Calculated properties

compound & space group & theory & result \\
\hline
Ra2AtBrF2 & P4mm & r²SCAN+rVV10 & in-plane (ab) electron effective mass 0.27 m_e; electron effective mass along the c axis 0.26 m_e \\
monoclinic PuNpRb2Se4 & No. 10 & r²SCAN+rVV10 & me* along b 3.4 m_e; conduction-band effective mass 8° off the bc-plane normal 44 m_e \\
Y2CoRhO6 & P21/c & r²SCAN+U & me*[100] 1.2 m_e; me* along b 1.2 m_e \\
KTbGeS4 & P21 & r²SCAN+rVV10 & me* along b 0.55 m_e; effective mass of electrons at an angle of 2° to the crystallographic a axis 1.8 m_e; electron m* at 2° relative to the a–b plane normal 35 m_e \\